Computed values

Ti$_{2}$NbSb (Ama2, No. 40), -2.25% isotropic strain within the (001) plane | PET-OMat-S (machine-learned potential) | average volume per atom: 18 A^3/atom
HfTaSnTe$_{6}$ (P3m1, No. 156), uniaxial [11-20] strain of +2% | rev-vdW-DF2 | average volume per atom: 30 A^3/atom
AlB3N4 (Amm2) | LDA (remark: doubtful) | directionally averaged hole effective mass (harmonic mean): 1.119 m0
CdAl$_{2}$O$_{4}$ (cadmium aluminum oxide) (P-42m, No. 111) | TM (remark: doubtful) | directionally averaged hole effective mass (harmonic mean): 3.654 m0
ZnLa2MnO6 (R-3) | PBEsol | average volume per atom: 12 A^3/atom
Rb$_{2}$CaMgBi$_{2}$ (P-4m2, No. 115) | optB88-vdW | directionally averaged hole effective mass (harmonic mean): 0.692 m0 | polycrystalline shear modulus in the Voigt-Reuss-Hill approximation: 11.21 GPa | aggregate Young's modulus Y (VRH): 28.34 GPa | elastic tensor component C$_{11}$: 39.93 GPa | elastic tensor component C$_{12}$: 9.36 GPa
Al6N2P3As (P3m1) | MACE-MPA-0 (machine-learned potential) | average volume per atom: 18 A^3/atom
C$_{6}$H$_{18}$Si$_{2}$Po (C2/c, No. 15) | SG4 | directionally averaged hole effective mass (harmonic mean): 2.803 m0
Mo3Se5Te (Cm) | rev-vdW-DF2 | directionally averaged hole effective mass (harmonic mean): 1.082 m0
ZnMn2CrO6 (R3), -0.75% biaxial strain in the (0001) plane | SOGGA11 (remark: doubtful: the average over energy may be far from the value at the Fermi level itself, and can even change the other way) | average DOS within approximately ±0.2 eV of the Fermi level: 0.326 states/eV per atom | degree of spin polarisation around E$_{F}$: 68.39 %
In5AlN3Sb3 (P3m1) | r2SCAN+rVV10 | average DOS within approximately ±0.4 eV of the Fermi level: 0.295 states/eV per atom
TaAu (P4/mmm, No. 123) | SevenNet-l3i5 (machine-learned potential) | elastic tensor component C$_{11}$: 178.9 GPa | elastic tensor component C$_{12}$: 193.6 GPa | elastic tensor component C$_{13}$: 193.3 GPa | elastic tensor component C$_{33}$: 253.9 GPa | elastic tensor component C$_{44}$: 71.02 GPa